DFT results

r²SCAN+rVV10 gives orthorhombic SnGeSi$_{2}$O$_{8}$ [Pmmm] a directionally averaged hole effective mass (harmonic mean) of 1.368 m_e.

PBEsol predicts that rhombohedral InAlO$_{3}$ [R32] has an a of 5.184 Å, a c-axis length of 13.59 Å, a calculated density of 5.977 g cm⁻³ and an avg. NN distance r$_{NN}$ of 1.972 Å.

rigid-ion Morse (force field) gives tetragonal Ba$_{2}$TiSnO$_{6}$ [P4/mmm] (-2% equibiaxial strain in (110)) a cell volume per atom of 13.1 Å³ per atom.

PET-OMAD-S (machine-learned potential) gives orthorhombic GaAlSb$_{2}$ [Pmc2$_{1}$] a bulk modulus B of 49 GPa.

PET-OMAD-S+D3(BJ) (machine-learned potential) gives tetragonal Ga$_{3}$As$_{2}$Bi [I-4m2] a VRH shear modulus G of 28.04 GPa, a Young's modulus (Voigt–Reuss–Hill average) of 72.35 GPa, an elastic tensor component C$_{11}$ of 100.1 GPa, an elastic tensor component C$_{12}$ of 26.79 GPa, an elastic tensor component C$_{13}$ of 44.86 GPa and an elastic tensor component C$_{33}$ of 84.14 GPa.

PET-OMat-S (machine-learned potential) predicts that monoclinic Si$_{2}$GeN$_{4}$ [P2$_{1}$/m] (-1.2% equibiaxial strain in (100)) has a cell volume per atom of 11.1 Å³ per atom.

HSE06@PBE gives tetragonal Hf$_{3}$ZrSe$_{8}$ [I-42m] a calculated smallest valence-to-conduction band gap at the same k-point of 1.612 eV.

LDA (VWN) predicts that rhombohedral Ta$_{4}$NbC$_{5}$ [R-3m] has a density of states within about 0.2 eV of the Fermi energy of 0.355 states/eV per atom.